DFT results

yttrium copper indium telluride (Y2CuInTe4) (Cmcm) by r²SCAN+rVV10 => nearest-neighbour bond length d(Cu–Te) 2.62 Å, nearest-neighbour bond length d(Y–Te) 3.02 Å, nearest-neighbour bond length d(In–Te) 3.30 Å
Ba3Ir3In (Cmcm) by r2SCAN => first-neighbor distance r(Ir–Ir) 2.50 Å, nearest-neighbour bond length d(Ir–In) 2.78 Å, nearest-neighbour bond length d(Ba–Ir) 3.09 Å